Within HISS, InTl2Sc3Se6 (space group C2/m) is found to have a calculated smallest direct gap of 1.639 eV and a harmonic average of the effective mass of holes over crystal directions of 0.231 m_0.
Within r²SCAN, ZnFr2Te2 (space group Ibam) is found to have a calculated smallest direct gap of 2.291 eV.